DFT results

[r²SCAN+rVV10] Pnma ZrGe(010) on Cmcm TlI(010): minimum distance across the interface d_min = 2.99 angstrom, interfacial dipole shift = 0.240 eV
[DFT (r2SCAN)] Ni2As [Cmc21]: magnetization M = 0.00 μB/atom
[r²SCAN+rVV10] InP(111)B (F-43m) with an YSF(0001) (P63/mmc) overlayer: interfacial work of separation = 0.727 J/m², minimum distance across the interface d_min = 2.12 angstrom, interfacial dipole shift = 0.353 eV
[r²SCAN with HSE06 band edges] Co/CdTe(001) (remark: this method failed a lab check: a barrier's change between two contacts on one III–V crystal; this method failed a lab check: a barrier's change between two nitrides or other such compounds on Si or Ge): Schottky barrier to the conduction band = 0.909 eV, Schottky barrier to the valence band = 0.334 eV [lab value: Co on CdTe: Schottky barrier for electrons = 0.7 eV (single crystal, n-type, chemically etched (Br in methanol) surface, approximate, I-V)]
[r²SCAN+rVV10] Pm-3n Mo3Ge(100) on Pnma Sb2S3(100) (remark: this method failed a lab check: work of separation): interfacial work of separation = 2.15 J/m²
[r²SCAN+rVV10] Fm-3m Co2FeAl(110) on Pm-3m CoAl(110): interfacial work of separation = 5.56 J/m², minimum distance across the interface d_min = 2.43 angstrom, contact potential difference Φ(Co2FeAl) − Φ(CoAl) = -0.145 eV
[r²SCAN+rVV10] AlP(111)A (F-43m) with a CdBr2(0001) (P63mc) [4H polytype] overlayer: interfacial work of separation = 0.299 J/m², minimum distance across the interface d_min = 3.08 angstrom, interfacial dipole shift = -0.713 eV
[r²SCAN+rVV10] CuAlTe2(001) (I-42d) with a BaZnO2(01-12) (P3121) overlayer: minimum distance across the interface d_min = 1.70 angstrom
[r²SCAN+rVV10] Ru(0001) (P63/mmc) with a Nb3Au(111) (Pm-3n) overlayer: interfacial work of separation = 4.61 J/m², minimum distance across the interface d_min = 2.50 angstrom, contact potential difference Φ(Nb3Au) − Φ(Ru) = -1.26 eV
[hybrid DFT (HSE06)] HfSi2O6 [C2/c]: calculated smallest direct gap = 7.52 eV
[r²SCAN+rVV10] V(110) (Im-3m) with a Nb2B3(111) (Cmcm) overlayer: interfacial work of separation = 5.04 J/m², minimum distance across the interface d_min = 2.16 angstrom, contact potential difference Φ(Nb2B3) − Φ(V) = -0.695 eV
[r²SCAN+rVV10] CaMg2N2(10-11) (P-3m1) with a CdS(11-20) (P63mc) overlayer: interfacial work of separation = 0.676 J/m², minimum distance across the interface d_min = 2.30 angstrom, interfacial dipole shift = 1.97 eV
[r²SCAN+rVV10] Rb2PtS2(001) (Immm) with a HfO2(001) (P42/nmc) overlayer, fit 2: interfacial work of separation = 0.338 J/m², minimum distance across the interface d_min = 3.02 angstrom, interfacial dipole shift = 1.34 eV
[r²SCAN+rVV10 with HSE06 band edges] Zn(0001) (P63/mmc) contact to KErS2(0001) (R-3m), fit 2 (remark: this method failed a lab check: a barrier's change between two metals on one substrate; 4f levels left out): Schottky barrier to the conduction band = 2.91 eV, Schottky barrier to the valence band = 0.292 eV
[DFT (r2SCAN)] ordered Mn3Ge0.5Si0.5 [P4/mmm]: magnetization M = 0.28 μB/atom
[r²SCAN+rVV10] Ca3Ti2O7(110) (Cmc21) with a ZnSiN2(010) (Pna21) overlayer: interfacial work of separation = 2.25 J/m², minimum distance across the interface d_min = 1.64 angstrom, interfacial dipole shift = 1.66 eV
[r²SCAN+rVV10] Au(111) (Fm-3m) with an In(101) (I4/mmm) overlayer: interfacial work of separation = 1.77 J/m², minimum distance across the interface d_min = 2.73 angstrom, contact potential difference Φ(In) − Φ(Au) = -1.20 eV
[DFT (r2SCAN)] ordered Sn0.125Ge0.875 [P-43m]: modulus of elasticity in shear = 48 GPa, Young's modulus of elasticity = 115 GPa
[r²SCAN+rVV10] Fe(110)/ζ-Fe2N-type Mo2C(101): interfacial work of separation = 4.36 J/m², work of adhesion (capped at twice the metal surface energy) = 4.36 J/m², Young contact angle θY = 57.7 degrees, equilibrium interface separation deq = 1.52 angstrom
[DFT (r2SCAN)] Zn(C3H2O2N3)(HCO2) [Pca21]: modulus of elasticity in shear = 5 GPa, Young's modulus of elasticity = 14 GPa
[r²SCAN+rVV10] CdSe(110) (F-43m) with a Ti3B4(001) (Immm) overlayer, fit 2: minimum distance across the interface d_min = 2.60 angstrom, interfacial dipole shift = -0.572 eV
[r²SCAN+rVV10] Fm-3m Ca(111) on P-3m1 MgBr2(0001): minimum distance across the interface d_min = 3.48 angstrom, interfacial dipole shift = 0.894 eV
[DFT (r2SCAN)] TiSi2 on BAs(110): interfacial energy γ = 1.04 J/m²
[r²SCAN+rVV10 with HSE06 band edges] Si(100) (Fd-3m)/LiB3O5(210) (Pna21) heterostructure, fit 2: valence band offset Ev(Si) − Ev(LiB3O5) = 4.30 eV, conduction band offset Ec(Si) − Ec(LiB3O5) = -3.01 eV